Calculated properties

## CaCu4Cd (space group F-43m)
PBEsol results
bulk modulus K: 98 GPa